Simulation summary

crystal, space group, case, functional, remark, result, lab value
InCr4NiSe8, F-43m, +1.5% uniaxial strain along [001], r²SCAN, -, magnetization M 0.93 μ_B/atom, -
monoclinic Nb3VS10, No. 6, -, LDA, doubtful: the gap is so narrow that the bands may be crossed or inverted, calculated minimum direct band gap 0.145 eV, -
Zn2HfSiO6, R3, -, SevenNet-0 (machine-learned potential), -, average volume per atom 10.3 Å^3/atom, -
Fr2AsOF5, I4mm, -, PET-MAD-S 1.6 (machine-learned potential), -, c44 3.44 GPa; Hill-averaged Poisson ratio 0.373; aggregate compressional wave velocity VP 2.401 km/s; polycrystalline transverse sound velocity 1.079 km/s; Debye temperature derived from elastic moduli 131.1 K, -
rhombohedral La6MoO12, No. 148, -, DD-r2SCANH, -, calculated minimum direct band gap 4.277 eV, -
rhombohedral Sc2Rh4ZnSn, No. 166, -, r²SCAN, -, a-axis length 4.444 angstrom; cell length c 21.80 angstrom; crystal density 9.159 g cm⁻³; average distance from each atom to its closest neighbor 2.672 angstrom, -
RbGaBr6, P1, -, PBEsol, -, calculated minimum direct band gap 2.300 eV, -
rhombohedral Co4NiVS8, No. 160, +2% biaxial strain in the (0001) plane, PBEsol, -, magnetization M 0.07 μ_B/atom, -
tetragonal Y4Rh3Pt, No. 123, -, HSE06, doubtful: it includes the strain energy of another functional's geometry, ΔEf -1.12 eV/atom, -
rhombohedral Cs3K2AuBi2, No. 166, +5.4% shear strain between [0001] and [11-20], r²SCAN, -, directionally averaged hole effective mass (harmonic mean) 0.898 mₑ; total energy per atom referenced to zero strain 1.964 meV per atom; shear stress 0.267 GPa, -
triclinic C14H14N4S6, No. 2, -, HSE06+D3(BJ), -, calculated minimum direct band gap 1.276 eV, -
Au5NiSb, P4/mmm, -, HSE06, without LO-TO splitting, highest phonon wavenumber at q = 0 (without LO–TO splitting) 155 cm^-1, -
anti-La2O3-type Mg3N2, -, -3% biaxial strain in the (11-20) plane, optB88-vdW, -, effective mass of electrons 0.19 mₑ, -
monoclinic MgV2O6, No. 12, -, PBEsol, doubtful: two programs disagree under PBEsol, reflectance (589 nm) 17.93 %; absorption index k at 193 nm 1.337, -
monoclinic Sr2CrNbO6, No. 12, spins alternating (110) planes, PBEsol, -, crystal density 5.760 g cm⁻³; average distance from each atom to its closest neighbor 2.083 angstrom, -
NaSr4Ta3O12, Im-3m, -, HSE06, -, effective mass of electrons 0.73 mₑ, -
monoclinic Cr3Te2Se2, No. 12, spins ferromagnetic, r²SCAN, -, magnetization M 1.43 μ_B/atom, -
monoclinic Mg2ZrTaN4, No. 10, -, HSE06, -, "near-Fermi-level density of states (DOS, window half-width ≈ 0.4 eV) 0.169 states/eV per atom", -
rhombohedral ordered In0.625Al0.375P0.5Sb0.5, No. 160, -, HSE06, -, calculated minimum direct band gap 0.229 eV, -
orthorhombic Ni6Al5Ge, No. 65, -, r2SCAN+rVV10, -, "near-Fermi-level density of states (DOS, window half-width ≈ 0.4 eV) 0.383 states/eV per atom", -
monoclinic Li4CoSn2S7, No. 5, -, HSE06, -, ΔEf -1.01 eV/atom, -
SbPSe, P4/nmm, -, HSE12, -, calculated VBM–CBM gap 0.00 eV, -
hexagonal La2Pt8NiPd, No. 191, -, HISS, -, calculated VBM–CBM gap 0.00 eV, -
monoclinic HfO2, -, -1.5% biaxial strain in the (001) plane, mBJ, -, calculated VBM–CBM gap 5.74 eV, "unstrained HfO2 (monoclinic, P21/c): band gap 6.0 eV (approximate)"